DFT results

We ran PBE0-D3(BJ)//ωB97X-D3(BJ) on the gas-phase dissociation ZnMe(hfac) → ZnMe + hfac (hfac: hexafluoroacetylacetonato) (remark: not checked against measurements) and found that its bond cleavage energy at 0 K is 4.37 eV.
We ran PBE0-D3(BJ)//ωB97X-D3(BJ) on GeH(NH2)(g) dissociating to GeH(g) and NH2(g) (remark: not checked against measurements) and found that its bond cleavage energy at 0 K is 3.69 eV.
When the gas-phase diatomic OsH dissociating to Os + H is calculated with PBE0-D3(BJ)//ωB97X-D3(BJ) (remark: not checked against measurements), the bond cleavage energy at 0 K is 2.64 eV.
When the gas-phase dissociation CH2=NH → HCNH + H (parent molecule: methanimine) is calculated with r2SCAN-D4//ωB97X-D3(BJ) (remark: not checked against measurements), the bond cleavage energy at 0 K is 3.87 eV.
We ran r2SCAN-D4//ωB97X-D3(BJ) on RuBr(CO)2(g) dissociating to RuBr(CO)(g) and CO(g) (remark: not checked against measurements; a ground state's spin is unsure) and found that its bond cleavage energy at 0 K is 2.56 eV.
When the vapor-phase elimination of atomic O from NbO2Cl to give NbOCl is calculated with PBE0-D3(BJ)//ωB97X-D3(BJ) (remark: not checked against measurements), the bond cleavage energy at 0 K is 6.52 eV.
We ran r2SCAN-D4//ωB97X-D3(BJ) on RuBr(CO)4(g) dissociating to RuBr(CO)3(g) and CO(g) (remark: not checked against measurements) and found that its bond cleavage energy at 0 K is 1.32 eV.
We ran r2SCAN-D4//ωB97X-D3(BJ) on the gas-phase dissociation InMe2(OCH2CF3) → InMe(OCH2CF3) + CH3 (remark: not checked against measurements) and found that its bond cleavage energy at 0 K is 2.40 eV.
When the gas-phase dissociation ZrCp(OH)2 → Zr(OH)2 + Cp is calculated with PBE0-D3(BJ)//ωB97X-D3(BJ) (remark: not checked against measurements; a ground state's spin is unsure), the bond cleavage energy at 0 K is 4.52 eV.
When the gas-phase dissociation Ta(NEt2) → Ta + NEt2 is calculated with ωB97M-V//ωB97X-D3(BJ) (remark: not checked against measurements; an atom's spin-orbit lowering may be too small), the bond cleavage energy at 0 K is 3.35 eV.
When the gas-phase dissociation InH3(CO) → InH3 + CO is calculated with ωB97M-V//ωB97X-D3(BJ) (remark: not checked against measurements), the bond cleavage energy at 0 K is 0.22 eV.
When the vapor-phase elimination of atomic H from CHFCl to give CFCl is calculated with CCSD(T)//ωB97X-D3(BJ) (remark: not checked against measurements), the bond cleavage energy at 0 K is 3.17 eV.
We ran PBE0-D3(BJ)//ωB97X-D3(BJ) on the vapor-phase elimination of atomic H from SnH(NH2)3 to give Sn(NH2)3 (remark: not checked against measurements) and found that its bond cleavage energy at 0 K is 2.81 eV.
When the gas-phase dissociation Al(C5Me5)Me → AlMe + C5Me5 is calculated with ωB97M-V//ωB97X-D3(BJ) (remark: not checked against measurements), the bond cleavage energy at 0 K is 1.78 eV.
When the gas-phase dissociation Rh(MeCp)(C2H4)2 → Rh(C2H4)2 + MeCp is calculated with ωB97M-V//ωB97X-D3(BJ) (remark: not checked against measurements), the bond cleavage energy at 0 K is 3.32 eV.
When the gas-phase dissociation ZrCl4(py) → ZrCl4 + pyridine (py: pyridine) is calculated with ωB97M-V//ωB97X-D3(BJ) (remark: not checked against measurements), the bond cleavage energy at 0 K is 0.99 eV.
When the gas-phase dissociation GaF3(OMe2) → GaF2(OMe2) + F is calculated with PBE0-D3(BJ)//ωB97X-D3(BJ) (remark: not checked against measurements), the bond cleavage energy at 0 K is 5.40 eV.
We ran B2GP-PLYP-D3(BJ)//ωB97X-D3(BJ) on Ti(SH)4(g) dissociating to Ti(SH)3(g) and SH(g) (remark: not checked against measurements) and found that its bond cleavage energy at 0 K is 3.36 eV.
We ran ωB97M-V//ωB97X-D3(BJ) on the gas-phase dissociation Mg(NMe2)2 → Mg(NMe2) + NMe2 (remark: not checked against measurements) and found that its bond cleavage energy at 0 K is 2.91 eV.
We ran B2GP-PLYP-D3(BJ)//ωB97X-D3(BJ) on the gas-phase dissociation Rh(acac)(C4H6) → Rh(C4H6) + acac (acac: acetylacetonato, ligand: butadiene) (remark: not checked against measurements) and found that its bond cleavage energy at 0 K is 4.69 eV.
When the vapor-phase elimination of atomic I from BClI to give BCl is calculated with ωB97M-V//ωB97X-D3(BJ) (remark: not checked against measurements), the bond cleavage energy at 0 K is 1.69 eV.
When the vapor-phase elimination of atomic H from HfH3Cl to give HfH2Cl is calculated with PBE0-D3(BJ)//ωB97X-D3(BJ) (remark: not checked against measurements), the bond cleavage energy at 0 K is 3.21 eV.
We ran ωB97M-V//ωB97X-D3(BJ) on the gas-phase dissociation ZrF2(NMe2) → ZrF2 + NMe2 (remark: not checked against measurements; a ground state's spin is unsure) and found that its bond cleavage energy at 0 K is 4.12 eV.
When the vapor-phase elimination of atomic O from TiOI2 to give TiI2 is calculated with ωB97M-V//ωB97X-D3(BJ) (remark: not checked against measurements; unsure, as CCSD(T) disagrees), the bond cleavage energy at 0 K is 6.15 eV.
When the gas-phase dissociation SiMe(NC4H8) → SiMe + NC4H8 (ligand: pyrrolidino) is calculated with B2GP-PLYP-D3(BJ)//ωB97X-D3(BJ) (remark: not checked against measurements), the bond cleavage energy at 0 K is 4.00 eV.
When the gas-phase dissociation MoO2Cl(NH2) → MoOCl(NH2) + O is calculated with B2GP-PLYP-D3(BJ)//ωB97X-D3(BJ) (remark: not checked against measurements; a ground state's spin is unsure), the bond cleavage energy at 0 K is 6.77 eV.
When the gas-phase dissociation Zn(NMe2)2 → Zn(NMe2) + NMe2 is calculated with ωB97M-V//ωB97X-D3(BJ) (remark: not checked against measurements), the bond cleavage energy at 0 K is 2.97 eV.
We ran PBE0-D3(BJ)//ωB97X-D3(BJ) on the gas-phase dissociation Sb(vinyl)Cl2 → Sb(vinyl)Cl + Cl (remark: not checked against measurements) and found that its bond cleavage energy at 0 K is 3.33 eV.
When the gas-phase dissociation HfCp(OH)3 → Hf(OH)3 + Cp is calculated with ωB97M-V//ωB97X-D3(BJ) (remark: not checked against measurements), the bond cleavage energy at 0 K is 4.18 eV.
We ran ωB97M-V//ωB97X-D3(BJ) on the gas-phase dissociation W(NtBu)2(NMe2) → W(NtBu)2 + NMe2 (remark: not checked against measurements; spin-contaminated) and found that its bond cleavage energy at 0 K is 3.92 eV.
We ran CCSD(T)//ωB97X-D3(BJ) on the gas-phase dissociation OsCp → Os + Cp (remark: not checked against measurements; some of this molecule's thresholds have a large triples correction; a structure keeps a stray imaginary mode) and found that its bond cleavage energy at 0 K is 3.41 eV.
When Ti(GeH3)Cl3(g) dissociating to TiCl3(g) and GeH3(g) is calculated with r2SCAN-D4//ωB97X-D3(BJ) (remark: not checked against measurements), the bond cleavage energy at 0 K is 1.75 eV.